CsAgTeCl6 in P312
functional: HSE06
remark: doubtful
orientationally averaged effective hole mass (harmonic average): 7.315 m_e

ε-Co$_3$N, hydrogen on the nitrogen site, 1 in 6
functional: PBEsol
a-axis lattice constant: 4.448 Å
c-axis length: 4.254 Å
avg. dopant–NN distance (6 neighbors): 1.794 Å
lattice volume change on a per-atom basis: -1.220 %